First-principles data

Within r2SCAN, BaSr2Re2O9 (R-3m) is found to have a plasma frequency of 1.57 eV, an RMS Fermi velocity of 1.92 ×10⁵ m/s, a resistivity–mean free path product (ρλ) of 40.6 ×10⁻¹⁶ Ω m², a min. plasma freq. of 1.04 eV, an ω_p,max of 1.77 eV and a ρλ product along the best axis of 32.5 ×10⁻¹⁶ Ω m².

V5Mo4 (I4/mmm) was studied in r2SCAN, where its plasma frequency equals 6.50 eV, its RMS Fermi velocity equals 5.14 ×10⁵ m/s, its resistivity–mean free path product (ρλ) equals 6.48 ×10⁻¹⁶ Ω m², its min. plasma freq. equals 6.19 eV, its ω_p,max equals 7.09 eV and its ρλ product along the best axis equals 5.52 ×10⁻¹⁶ Ω m².

Within r2SCAN+rVV10, C6H8BrNO (P21/c) is found to have a modulus of rigidity (G) of 3.4 GPa, an E of 9.5 GPa, a lateral contraction ratio ν of 0.41, a volumetric mass density of 1.77 g cm⁻³, a bulk modulus (K) of 16.6 GPa and a universal elastic anisotropy (A_U) of 1.0.

Within r2SCAN, YCo2B2 (I4/mmm) is found to have an absorption cross section per particle volume (C_abs/V) for a small sphere immersed in water, 400 to 700 nm of 20 μm²/μm³ and an absorption cross section per particle volume (C_abs/V) for a small sphere immersed in water, 700 to 1350 nm of 6.5 μm²/μm³.

SrPt3Rh4O12 (Im-3) was studied in r2SCAN, where its formation enthalpy equals -1.0 eV/atom.

VIrGe (P-6m2) was studied in r2SCAN, where its density of states at the Fermi level with spin-orbit coupling equals 0.62 per eV per atom.

V4C2SbAs (P-6m2) was studied in r2SCAN, where its number of 5p electrons per antimony atom in filled states equals 3.5, its E_F-referenced center of mass of the occupied Sb 5p partial DOS equals -4.32 eV, its number of 4s electrons per arsenic atom in filled states equals 1.6, its E_F-referenced center of mass of the occupied As 4s partial DOS equals -11.96 eV, its number of 4p electrons per arsenic atom in filled states equals 3.6 and its E_F-referenced center of mass of the occupied As 4p partial DOS equals -4.21 eV.

Within r2SCAN, Hf4SnSiC2 (P-6m2) is found to have a Hf 5d projected DOS at the Fermi level (states/eV per Hf atom) of 0.41, a Sn 5s projected DOS at the Fermi level (states/eV per Sn atom) of 0.010, a Sn 5p projected DOS at the Fermi level (states/eV per Sn atom) of 0.12, a Si 3p projected DOS at the Fermi level (states/eV per Si atom) of 0.27 and a C 2p projected DOS at the Fermi level (states/eV per C atom) of 0.042.

Fr3Ag2Br7 (I4/mmm) was studied in r2SCAN+rVV10, where its formation enthalpy equals -1.2 eV/atom.

VMoRhIr (Pmmm) was studied in r2SCAN, where its absorption cross section per particle volume (C_abs/V) for a small sphere immersed in water, 400 to 700 nm equals 7.4 μm²/μm³ and its absorption cross section per particle volume (C_abs/V) for a small sphere immersed in water, 700 to 1350 nm equals 3.7 μm²/μm³.

Within r2SCAN, Ti6In2CO (Fm-3m) is found to have a Re ε_r at 633 nm wavelength of 12 and an Im(ε) at 633 nm of 21.

CoAl2 (P-62m) was studied in r2SCAN, where its mean atoms-in-molecules (AIM) charge on Co equals -3.28 e and its mean atoms-in-molecules (AIM) charge on Al equals 1.64 e.